With r2SCAN, we obtain for BaScIn$_2$ (space group P4/mmm, tetragonal) an avg. Bader charge (Ba) of 1.07 e, an avg. Bader charge (Sc) of 1.38 e and an avg. Bader charge (In) of -1.22 e.

Calculations on Sr3Ta2O2N4 (space group I4/mmm) with r2SCAN yield an avg. Bader charge (Sr) of 1.53 e, an avg. Bader charge (Ta) of 2.53 e, an avg. Bader charge (O) of -1.36 e and an avg. Bader charge (N) of -1.73 e.

Calculations on cubic Laves phase LuAl$_2$ (space group Fd$\bar{3}$m, cubic) with r2SCAN yield an avg. Bader charge (Lu) of 1.30 e and an avg. Bader charge (Al) of -0.65 e.

Calculations on Dy$_3$GaO$_6$ (space group Cmc2$_1$, orthorhombic) with r2SCAN yield an avg. Bader charge (Dy) of 2.19 e, an avg. Bader charge (Ga) of 1.85 e and an avg. Bader charge (O) of -1.40 e.

Calculations on LiMnCrO$_4$ (space group Imma, orthorhombic) with r²SCAN+U yield an avg. Bader charge (Li) of 0.90 e, an avg. Bader charge (Mn) of 1.99 e, an avg. Bader charge (Cr) of 1.85 e and an avg. Bader charge (O) of -1.19 e.

Calculations on CsLiCeSe$_3$ (space group P2$_1$/m, monoclinic) with r²SCAN+rVV10 yield an avg. Bader charge (Cs) of 0.81 e, an avg. Bader charge (Li) of 0.87 e, an avg. Bader charge (Ce) of 1.85 e and an avg. Bader charge (Se) of -1.17 e.

Calculations on ThSe2I2 (space group P-1) with r²SCAN+rVV10 yield an avg. Bader charge (Th) of 2.17 e, an avg. Bader charge (Se) of -0.51 e and an avg. Bader charge (I) of -0.58 e.

Calculations on Ba2CeCrO6 (space group I4/mmm) with r²SCAN+U yield an avg. Bader charge (Ba) of 1.58 e, an avg. Bader charge (Ce) of 2.29 e, an avg. Bader charge (Cr) of 2.10 e and an avg. Bader charge (O) of -1.26 e.

With r2SCAN, we obtain for Li$_2$NpZr$_2$S$_6$ (space group C2/m, monoclinic) an avg. Bader charge (Li) of 0.91 e, an avg. Bader charge (Np) of 1.84 e, an avg. Bader charge (Zr) of 2.08 e and an avg. Bader charge (S) of -1.30 e.

Calculations on Ti$_3$Co$_2$Pt (space group P4/mmm, tetragonal) with r2SCAN yield an avg. Bader charge (Ti) of 1.37 e, an avg. Bader charge (Co) of -1.23 e and an avg. Bader charge (Pt) of -1.66 e.

With r²SCAN+rVV10, we obtain for BaMgCdBi2 (space group P3m1) an avg. Bader charge (Ba) of 1.29 e, an avg. Bader charge (Mg) of 1.52 e, an avg. Bader charge (Cd) of 0.21 e and an avg. Bader charge (Bi) of -1.51 e.

Calculations on RbBiBe$_2$F$_8$ (space group R32, rhombohedral) with r2SCAN yield an avg. Bader charge (Rb) of 0.93 e, an avg. Bader charge (Bi) of 2.32 e, an avg. Bader charge (Be) of 1.78 e and an avg. Bader charge (F) of -0.85 e.

With r2SCAN, we obtain for ScCoRu (space group Imma, orthorhombic) an avg. Bader charge (Sc) of 1.55 e, an avg. Bader charge (Co) of -0.45 e and an avg. Bader charge (Ru) of -1.10 e.

Calculations on K$_2$CaPbBr$_6$ (space group P2$_1$/c, monoclinic) with r²SCAN+rVV10 yield an avg. Bader charge (K) of 0.85 e, an avg. Bader charge (Ca) of 1.56 e, an avg. Bader charge (Pb) of 1.21 e and an avg. Bader charge (Br) of -0.75 e.

With r²SCAN+rVV10, we obtain for C$_{14}$H$_{12}$ClNO$_2$ (space group P$\bar{1}$, triclinic) an avg. Bader charge (C) of 0.19 e, an avg. Bader charge (H) of 0.11 e, an avg. Bader charge (O) of -1.20 e, an avg. Bader charge (N) of -1.32 e and an avg. Bader charge (Cl) of -0.26 e.

Calculations on Sc$_3$SiN (space group P4/mbm, tetragonal) with r2SCAN yield an avg. Bader charge (Sc) of 1.49 e, an avg. Bader charge (Si) of -2.45 e and an avg. Bader charge (N) of -2.04 e.